Relaxed structures from a DFT study of pyridine adsorbed on bare monoclinic ZrO2(001)

They can include metastable forms and reference structures, such as a clean host or a free molecule. Learned potentials proposed many of the starting structures, and made any amorphous part.

A slab (C5H5NO64Zr32), relaxed in r2SCAN+rVV10 with the first 24 atoms held:
107
Lattice="10.2553 0 0 0 10.4642 0 0 0 31" pbc="T T F"
O 4.068 3.734 5
O 9.196 3.734 5
O 4.068 8.966 5
O 9.196 8.966 5
O 1.314 1.067 5.239
O 6.441 1.067 5.239
O 1.314 6.299 5.239
O 6.441 6.299 5.239
Zr 2.827 5.001 5.897
Zr 7.954 5.001 5.897
Zr 2.827 10.233 5.897
Zr 7.954 10.233 5.897
Zr 0.121 2.426 6.085
Zr 5.249 2.426 6.085
Zr 0.121 7.658 6.085
Zr 5.249 7.658 6.085
O 1.55 3.726 6.686
O 6.678 3.726 6.686
O 1.55 8.959 6.686
O 6.678 8.959 6.686
O 3.697 1.302 6.989
O 8.825 1.302 6.989
O 3.697 6.534 6.989
O 8.825 6.534 6.989
O 3.956 3.978 7.602
O 9.08 3.999 7.616
O 3.963 9.227 7.567
O 9.081 9.217 7.633
O 0.928 1.575 7.99
O 6.055 1.587 7.971
O 0.93 6.808 7.971
O 6.067 6.807 7.951
Zr 2.493 2.84 8.509
Zr 7.622 2.833 8.502
Zr 2.513 8.056 8.473
Zr 7.623 8.055 8.513
Zr 4.796 0.234 8.795
Zr 9.948 0.22 8.84
Zr 4.84 5.441 8.797
Zr 9.925 5.481 8.819
O 1.221 4.191 9.34
O 6.385 9.448 9.312
O 6.367 4.152 9.363
O 1.213 9.364 9.368
O 8.389 1.321 9.749
O 3.297 6.539 9.7
O 8.394 6.544 9.721
O 3.24 1.304 9.751
O 3.652 9.116 10.104
O 3.595 3.86 10.222
O 8.741 3.887 10.248
O 8.77 9.138 10.306
O 5.715 6.283 10.577
O 0.498 1.02 10.697
O 5.618 1.043 10.659
O 0.542 6.316 10.692
Zr 2.083 4.975 11.138
Zr 2.124 10.191 11.144
Zr 7.201 10.261 11.13
Zr 7.227 5.023 11.178
Zr 4.463 7.657 11.378
Zr 4.325 2.348 11.543
Zr 9.509 2.401 11.489
Zr 9.632 7.705 11.573
O 6.11 8.807 11.926
O 0.759 3.687 12.007
O 5.795 3.794 12.054
O 0.901 8.951 12.168
O 2.987 6.483 12.299
O 2.801 1.203 12.421
O 7.929 1.329 12.394
O 8.15 6.52 12.36
O 3.441 9.099 12.664
O 3.131 3.898 12.893
O 8.239 3.982 12.952
O 5.393 6.73 13.207
O 8.364 9.233 13.162
O 5.179 1.567 13.344
O 0.077 1.546 13.416
O 0.235 6.9 13.495
Zr 6.611 2.871 13.846
Zr 2.077 7.848 13.797
Zr 1.576 2.86 13.911
Zr 4.215 5.315 13.942
Zr 6.749 8.063 13.875
Zr 8.861 0.486 14.145
Zr 9.177 5.51 14.063
Zr 3.801 0.12 14.186
O 5.557 9.428 14.661
O 0.346 4.195 14.777
O 5.578 4.189 14.866
O 2.97 6.415 14.94
O 2.772 1.735 15.005
O 7.909 6.727 14.997
O 2.377 9.375 14.969
O 7.716 1.704 15.08
H 9.293 8.112 15.841
N 9.868 10.094 16.064
C 9.928 8.793 16.402
H 0.268 1.554 16.468
C 0.359 0.51 16.75
C 0.483 8.336 17.424
H 0.505 7.279 17.654
C 1.204 0.125 17.774
C 1.271 9.247 18.114
H 1.804 0.871 18.276
H 1.933 8.913 18.902

A slab (C5H5NO64Zr32), relaxed in r2SCAN+rVV10 with the first 24 atoms held:
107
Lattice="10.2553 0 0 0 10.4642 0 0 0 31" pbc="T T F"
O 4.068 3.734 5
O 9.196 3.734 5
O 4.068 8.966 5
O 9.196 8.966 5
O 1.314 1.067 5.239
O 6.441 1.067 5.239
O 1.314 6.299 5.239
O 6.441 6.299 5.239
Zr 2.827 5.001 5.897
Zr 7.954 5.001 5.897
Zr 2.827 10.233 5.897
Zr 7.954 10.233 5.897
Zr 0.121 2.426 6.085
Zr 5.249 2.426 6.085
Zr 0.121 7.658 6.085
Zr 5.249 7.658 6.085
O 1.55 3.726 6.686
O 6.678 3.726 6.686
O 1.55 8.959 6.686
O 6.678 8.959 6.686
O 3.697 1.302 6.989
O 8.825 1.302 6.989
O 3.697 6.534 6.989
O 8.825 6.534 6.989
O 3.952 3.995 7.611
O 9.083 3.982 7.602
O 3.956 9.216 7.627
O 9.082 9.226 7.589
O 0.937 6.807 7.949
O 0.93 1.586 7.966
O 6.061 1.567 7.986
O 6.063 6.804 7.962
Zr 2.494 2.833 8.503
Zr 7.619 2.841 8.505
Zr 2.492 8.057 8.511
Zr 7.631 8.058 8.487
Zr 4.823 0.215 8.835
Zr 9.93 0.241 8.802
Zr 4.797 5.48 8.809
Zr 9.957 5.452 8.798
O 6.34 4.182 9.347
O 1.256 9.447 9.315
O 1.228 4.154 9.364
O 6.327 9.343 9.397
O 3.275 1.316 9.741
O 8.385 1.326 9.741
O 3.254 6.53 9.705
O 8.42 6.552 9.711
O 3.608 3.882 10.239
O 8.72 3.885 10.218
O 8.764 9.133 10.159
O 3.642 9.127 10.284
O 0.516 1.065 10.644
O 0.575 6.302 10.578
O 5.636 1.012 10.694
O 5.671 6.323 10.66
Zr 7.191 4.977 11.144
Zr 2.088 10.254 11.138
Zr 2.103 5.041 11.157
Zr 7.223 10.177 11.182
Zr 9.575 7.657 11.406
Zr 4.381 2.391 11.486
Zr 9.474 2.373 11.502
Zr 4.515 7.711 11.565
O 0.94 8.832 11.926
O 5.893 3.677 12.019
O 0.658 3.846 12.074
O 6.016 8.951 12.24
O 3.028 6.529 12.339
O 8.079 6.494 12.321
O 8.002 1.186 12.387
O 2.805 1.339 12.377
O 8.512 9.076 12.783
O 8.267 3.878 12.883
O 3.14 3.975 12.918
O 3.241 9.229 13.067
O 0.263 6.741 13.209
O 0.124 1.559 13.299
O 5.226 1.522 13.394
O 5.423 6.785 13.407
Zr 1.555 2.861 13.83
Zr 1.673 8.044 13.844
Zr 6.718 2.821 13.912
Zr 9.411 5.253 13.912
Zr 7.193 7.749 13.878
Zr 4.081 5.46 14.044
Zr 9.089 0.169 14.12
Zr 3.761 0.444 14.168
O 0.569 9.476 14.632
O 5.505 4.161 14.774
O 8.005 1.694 14.937
O 0.496 4.157 14.863
O 8.15 6.344 14.932
O 2.779 6.656 14.946
O 2.65 1.738 15.069
O 7.849 9.284 15.217
H 4.192 7.886 15.703
N 4.705 9.893 15.837
C 5.003 8.562 15.951
C 6.194 8.101 16.418
C 5.512 0.287 16.585
C 7.289 9.103 16.578
H 6.333 7.059 16.68
H 5.08 1.265 16.79
C 6.716 10.387 17.055
H 8.113 8.739 17.191
H 7.292 0.589 17.683
